Computed values

According to ωB97M-V/C-PCM//B3LYP-D4, the aqueous cleavage of the Si-O bond of Si(OPO(OH)2)(OSiH3)2-OSiH3 (a cluster model of SiO2) by F⁻ (3 additional explicit H₂O, etchant at 1 mol L⁻¹, associative reaction path) (remark: this method missed its lab check; the change with temperature is unreliable) has a log10 k (Eyring, per bond, k in s⁻¹, 80 °C, 1 M etchant) of 10.1.
According to rev-vdW-DF2, the bond-breaking step CH3OH* → CH3O* + H* on fluorine-precovered molybdenum (110), 10.7 F nm⁻² (simulation cell of 1.12 nm² in the surface plane) (remark: the layer has a lower arrangement that the search missed; the barrier may be too high, as the path starts above the reactants' lowest state; counts from the reactant's rearranged layer; the top may be too high, as its layer is in a higher form than the reactant's) has a TS O···H distance (bond cleavage) of 1.22 angstrom, a ν‡ (magnitude of the imaginary frequency, fixed slab) of 1241 cm^-1, a transition-state net Bader charge of the adsorbate of -0.26 e and a zero-point energy correction to the forward activation energy of -0.20 eV.
At the HSE06 ΔSCF on r2SCAN geometries level, a metal with a share of the trapped electrons at an O vacancy holding one H (charge -1; with two electrons trapped on metals) in a-GaZnO (Ga:Zn = 1:2) (remark: not checked against measurements; a learned potential made the glass; without the cell's charged background, about 0.2 eV higher per unit of positive charge; some sites include a lasting rearrangement of the glass; most sites are probably less stable than at charge +1) shows a Ga 2p BE shift vs. the defect-free film's Ga mean (average of 4 Ga sites) of -0.54 eV, a minimum Ga 2p core-level binding-energy shift over 4 Ga sites (relative to the Ga mean in the defect-free film) of -0.76 eV and a Ga 2p core-level binding energy shift relative to the Ga average in the defect-free film (maximum over 4 sites where the atom is Ga) of -0.22 eV.
According to DFT-HSE06, O_i in a-InGaZnO4 (at a site where it rests at charge 0 as a peroxide ion, with O bonded to Ga at 1.95 Å, In at 2.29 Å, and O bonded to Ga at 1.90 Å, Zn at 1.97 Å) (remark: a learned potential made the glass; not checked against measurements, and a related check on crystals missed; a single hole may be bound too weakly; one site in one model) has a (0/-) CTL below the CBM of 0.21 eV, a (-/2-) CTL below the CBM of 1.46 eV, a (0/-) CTL above the VBM of 2.27 eV and a (-/2-) CTL above the VBM of 1.02 eV.
According to r2SCAN+rVV10, the reaction O-H* + Ta(NtBu)(NMe2)3 → O-Ta(NtBu)(NMe2)2* + HNMe2 (Ta(NtBu)(NMe2)3 = (tert-butylimido)tris(dimethylamido)tantalum) at a full inhibitor layer of (dimethylamino)trimethylsilane (bound by SiMe3(NMe2) + H* → SiC3H9* + C2H7N; 0.7 per nm²) on model SiOCH: methylated a-SiO2, 2.8 Si-CH3 nm⁻², 1.4 OH nm⁻² (lateral cell area: 1.45 nm²) (remark: one patch of a glass that a learned potential made; the slab may have a lower form) has a d(H–N) of the reacting pair at the TS of 1.27 angstrom, a d(Ta–O) of the reacting pair at the TS of 3.02 angstrom, a d(O–H) of the reacting pair at the TS of 1.21 angstrom and a d(Ta–N) of the reacting pair at the TS of 2.16 angstrom.
According to DFT-HSE06, a pair made of F substituting for C and a vacancy on the C sublattice (F_C–V_C) in 4H-carborundum (4H polytype, charge +2, spin 1/2, on the quasi-cubic site of C and the quasi-cubic site of C, about C1 symmetry, nucleus: Si with 3 C at 1.87 to 1.90 Å and 1 Si at 2.65 Å, with the most spin) has an atomic spin population (Voronoi partitioning) of 0.261 electrons, a s-projected spin magnetization within the atom's PAW sphere of 0.028 electrons, a PAW-sphere p spin population of the atom of 0.100 electrons and a Nd↑ − Nd↓ in the atom's PAW sphere of 0.007 electrons.
At the r2SCAN+rVV10 level, the ligand transfer F* + HI → I* + HF, which hands I to a top Hf atom (originally bonded to 5 F and 3 O) on fluorinated (-111) surface of monoclinic HfO2 with 18.3 F atoms per nm² (lateral cell area of 1.31 nm²) (remark: not checked against measurements; the starting site has a lower form; the surface is metastable, as it has a lower form) shows a pre-reaction adsorption energy, negative for a bound state of -0.38 eV, a ΔE_rxn (separated reactants → separated products) of 0.66 eV, a reaction energy before product desorption, relative to the separated reactants of 0.22 eV and an energy of the desorbed gaseous product relative to its adsorbed state of 0.44 eV.
According to DFT-HSE06, Fe substituting for Si (Fe_Si) in sinoite (disilicon dinitride oxide) (charge 0, spin 2, about C1 symmetry, nucleus: Si with 1 O at 1.62 Å and 3 N at 1.70 to 1.73 Å, 3.11 Å from the atom with the most spin) (remark: the isotropic part lacks core polarization) has a ²⁹Si HFC Axx (principal value of smallest magnitude) of -3.69 MHz, a ²⁹Si hyperfine parameter A2 (principal values ordered by magnitude) of -4.20 MHz and a silicon-29 hyperfine interaction along the principal axis of strongest coupling of -6.10 MHz.
At the r2SCAN+rVV10 level, the band of the Si-Cl stretch of Cl bonded to Si (mixed with the Si-Si stretch of Si bonded to three Cl and Si; one mode per cell) at the reacting site after the step SiCl2(g) + Cl* → SiCl3* (at a surface Si atom) on Cl-covered Si(001)-2×1 (2.4 nm² cell) (remark: not checked against measurements; this method's intensities are noisy on Si and Ge, and weak ones by twofold or more; the product may have lower forms) shows an IR intensity per cell from the dynamic dipole normal to the surface of 5.1 km/mol.
At the r2SCAN+rVV10 level, initially bare amorphous Al2O3, after adsorbing 14.4 HF per nm² (1.11 nm² cell) (remark: a rebuilt layer, which a real surface needn't reach; one patch of a glass that a learned potential made; the slab may be too thin) shows a HOMO level of the slab's upper half relative to vacuum of -7.36 eV and a CBM of the slab's upper half vs. vacuum of -1.89 eV.
According to optB88-vdW//rev-vdW-DF2, the bond scission of adsorbed RuCl2(CO)3 that gives RuCl(CO)3* and Cl* on ruthenium (0001) (remark: the same calculation in rev-vdW-DF2 missed its lab check; it probably has a faster way to split; further bonds break past the saddle) has an activation energy (Ea) relative to the adsorbed reactant state of 0.03 eV and an apparent activation energy relative to the gas-phase reactant of -4.71 eV.
According to transition-state theory on rev-vdW-DF2//r2SCAN+rVV10, the ligand transfer F* + SiHCl(CH3)2 → Cl* + SiHF(CH3)2, which hands Cl to a top Zn atom (originally bonded to 4 F and 1 O) on fluorinated wurtzite ZnO(10-10) with 11.9 F/nm² (lateral cell area of 1.34 nm²) (remark: r2SCAN+rVV10 missed its lab check on barriers; a lower path may exist; the surface is metastable, as it has a lower form) has a log10 of the rate of passing over the activation barrier in s⁻¹ per available site, gas reactant at 1 Torr, 150 °C of -1.2, a log10 of the rate of passing over the activation barrier in s⁻¹ per available site, gas reactant at 1 Torr, 250 °C of -0.8, a log10 of the rate of passing over the activation barrier in s⁻¹ per available site, gas reactant at 1 Torr, 350 °C of -0.5, a log10 of the first-order rate constant in s⁻¹ for reaction of the adsorbed reactant at 150 °C of 6.0, a log10 of the first-order rate constant in s⁻¹ for reaction of the adsorbed reactant at 250 °C of 7.2 and a log10 of the first-order rate constant in s⁻¹ for reaction of the adsorbed reactant at 350 °C of 8.0.
At the transition-state theory on r2SCAN+rVV10 level, one NH3 molecule in organosilicate glass (SiCOH) with one methyl group to three Si (modelled as Si30C10O55H30) (at one cell's bottleneck, in a ring of 10 Si and 10 O atoms, centred 0.9 Å from the nearest atom of the undisturbed glass, closest contact H to O 2.10 Å) (remark: not checked against measurements; the glass is a bond-switching model; a lower path may be missing; uncertain by an order of magnitude or more; a real film may be far more permeable) shows a log_10 of the 200 °C dilute-gas permeability through that cell, expressed in mol s⁻¹ m⁻¹ Pa⁻¹ of -19.5 and a log_10 of the 400 °C dilute-gas permeability through that cell, expressed in mol s⁻¹ m⁻¹ Pa⁻¹ of -18.2.
At the DFT-r2SCAN level, a pair made of a P antisite on the In site and Si substituting for In (P_In–Si_In) in zinc-blende indium monophosphide (F-43m) (charge +1, Cs symmetry, local vibrational mode: the 5th highest of 10 found about its light atoms) (remark: the defect has a further local mode, which wasn't calculated; further local modes may be missing) shows a harmonic frequency ω of 372 cm^-1.
At the HSE06 on r2SCAN geometries level, an O atom (bonded to 1 Ga and 2 Zn at 1.85 to 1.92 Å) in a-GaZnO (Ga:Zn = 2:1) (quenched structure 1, no defects) (remark: such values missed their lab check; a learned potential made the glass) shows a ¹⁷O quadrupole coupling constant (C_Q) of 4.74 MHz.
According to a collision-limit estimate on CCSD(T)//PBE0-D3(BJ) with Lindemann falloff, the gas-phase reaction HF → F + H (remark: not checked against measurements) has a log k upper limit (base 10, k in s⁻¹) at 300 °C and 100 Pa N2 of -44.2.
According to r2SCAN+rVV10, the CsCl-type NiAl(110) / one sheet of h-BN / CsCl-type NiAl(110) junction (listed from the bottom up, matched at 9:20:9 surface cells, strained by up to 1.6%, each crystal's close-packed rows turned from the last one's by 14° then 14°, taking the sheet's zigzag rows) (remark: an idealized interface; a lower structure may exist) has a net Bader charge of the lower NiAl layer normalised by area of 0.1 e/nm², a net Bader charge per area of the h-BN of -0.3 e/nm² and a net Bader charge per area of the upper NiAl of 0.1 e/nm².
At the ωB97M-V/SMD//B3LYP-D4 level, Si-O bond breaking by H2O in the water-solvated Si(OH)3-OSi(OH)3 cluster model of SiO2 (2 additional explicit water molecules, pure water, associative mechanism) (remark: this method missed its lab check; the change with temperature is unreliable) shows a maximum Gibbs energy rise from the reactants or any minimum to a later transition state at 80 °C of 100.2 kJ mol⁻¹, a base-10 logarithm of the per-bond Eyring rate (s⁻¹) in neat water at 80 °C of -2.0, a maximum Gibbs energy rise from the reactants or any minimum to a later transition state at 160 °C of 117.5 kJ mol⁻¹ and a base-10 logarithm of the per-bond Eyring rate (s⁻¹) in neat water at 160 °C of -1.2.
According to r2SCAN+rVV10//rev-vdW-DF2, the CH2N(CH2)CHC(CH2)O/Cu(111) adsorption system (remark: the same calculation in rev-vdW-DF2 missed its lab check) has a ΔE_form (ref. CH4(g), H2O(g), NH3(g), H2(g)) of 7.38 eV.
According to rev-vdW-DF2, substitutional Mo on the W site next to S vacancy in freestanding 2H-WS2 monolayer (remark: a lower bound, as the guest's own compounds aren't counted; not checked against measurements) has a ΔEf, neutral charge state, W-rich, Mo supplied by bcc Mo of 1.50 eV and a ΔEf, neutral charge state, S-rich, Mo supplied by bcc Mo of 0.25 eV.
According to LAK ΔSCF on r2SCAN geometries, an O atom (neighbours In at 2.11 Å (which has 5 O), In at 2.26 Å (5 O), In at 2.26 Å (5 O), In at 2.62 Å (6 O); 2.75 Å from the defect) at an O vacancy (charge 0; the missing O was bonded to 3 In; nearest metals In at 1.5 Å, In at 2.0 Å, In at 2.3 Å, In at 3.4 Å and In at 3.6 Å) in amorphous In2O3 (remark: not checked against measurements; a learned potential made the glass; it may ionize in a larger cell) has an O 1s core-level shift (CLS) from the mean O binding energy in the pristine film of -0.06 eV.
At the DFT-PBEsol level, La11Ni4In9 (Cmmm) (relaxed using the r2SCAN functional, c the shortest axis and b the longest) shows a G/A (ballistic) across (111) of 0.340 ×10¹⁵ S/m².
According to HSE06-D3//r2SCAN+rVV10, benzene adsorbed on bare monoclinic WO3(001) (molecular adsorption, coverage 0.92 nm⁻²) has a ΔE_ads (negative means binding) of -0.69 eV.
At the DFT-PBEsol level, randomly distributed H interstitials in moly disilicide (I4/mmm) (defect-to-lattice-site ratio 3.2:100) shows a typical dNN(H–H) of 4.87 angstrom, a typical distance d(H–Mo) to the closest Mo atom of 1.84 angstrom, a typical distance d(H–Si) to the closest Si atom of 1.80 angstrom, a typical dNN(Mo–Mo) of 3.20 angstrom, a typical distance d(Mo–Si) to the closest Si atom of 2.58 angstrom and a typical dNN(Si–Si) of 2.57 angstrom.